Calculated properties

Within LDA, rhombohedral ordered Hf₀.₂₅Ti₀.₇₅S₂ (R3̄m) (remark: doubtful: the cell and its end members may not have kept one structure) is found to have a formation energy referenced to the Fd3̄m phases of TiS₂ and HfS₂ of 9.591 meV atom⁻¹.